Computed values

We ran r2SCAN+rVV10 on the (0001) surface of 9R Li (R-3m) and found that its vacuum work function is 3.29 eV. Measurements on Li (bcc, Im-3m) find a work function of 2.93 eV (298 K).

When a (012) slab of orthorhombic Cu₂RhZr (#59) is calculated with r2SCAN+rVV10, the vacuum work function is 4.48 eV.

We ran r²SCAN on a (010) slab of orthorhombic Co₂InNd₂ (#65) and found that its vacuum work function is 3.72 eV.

When the (041) surface of CaIrSn2 (Cmcm) is calculated with r2SCAN+rVV10, the vacuum work function is 3.77 eV.

We ran r²SCAN on the (111) surface of Tm2CdIn5 (P4/mmm) and found that its vacuum work function is 3.85 eV.

When a (100) slab of rutile-type O₂Ru is calculated with r²SCAN, the vacuum work function is 5.93 eV. When O2Ru (P42/mnm) is measured, the work function is 5 eV (approximate, electrode).

When a (210) slab of orthorhombic CaPdZn (#62) is calculated with r²SCAN, the vacuum work function is 3.20 eV.

We ran r²SCAN on a (210) slab of orthorhombic CdPtSr (#62) and found that its vacuum work function is 3.09 eV.